According to r²SCAN, Cu3NbS2O2 (Cmm2) has a hole mass (harmonic mean over directions) of 1.129 m_e.

At the GGA-PBE level, YSc2AlN4 (R3m) (remark: doubtful: the gap is so narrow that the bands may be inverted) shows a hole mass (harmonic mean over directions) of 0.412 m_e.

At the GGA-PBEsol level, Be2InN2Cl (P-6m2) (remark: doubtful) shows a hole mass (harmonic mean over directions) of 0.855 m_e.

At the GGA-PBEsol level, ZnMnO3 (I4/mcm) (remark: doubtful: the gap is so narrow that the bands may be inverted) shows a hole mass (harmonic mean over directions) of 2.245 m_e.

According to GGA-PBE, W3MoO12 (Pmm2) (+1.2% uniaxial strain parallel to [010]) (remark: doubtful) has a hole mass (harmonic mean over directions) of 1.706 m_e.

According to GGA-PBE, NaBaZrBiO6 (F-43m) ((001) plane strained biaxially by +1.2%) (remark: doubtful) has a hole mass (harmonic mean over directions) of 1.507 m_e.

At the GGA-PBEsol level, Al3NPAs (Imm2) (remark: doubtful) shows a hole mass (harmonic mean over directions) of 0.316 m_e.

According to r²SCAN, SnGeO2 (Cm) has a hole mass (harmonic mean over directions) of 1.029 m_e.

According to r²SCAN+rVV10, a two-dimensional structure of Ge2SeTe (in-plane uniaxial ε = -2%, ⊥ shortest lattice translation) has a hole mass (harmonic mean over directions) of 0.125 m_e, an energy relative to the unstrained cell of 1.282 meV/atom and a uniaxial stress, positive in tension of -0.848 N/m.

According to GGA-PBE, LaPb2NbO6 (Pmm2) has a hole mass (harmonic mean over directions) of 1.000 m_e.

At the DFT-LDA level, TiSn3O8 (Immm) shows a hole mass (harmonic mean over directions) of 1.665 m_e.

According to GGA-PBE, Li2ZrWO6 (P4/m) (remark: doubtful) has a hole mass (harmonic mean over directions) of 0.567 m_e.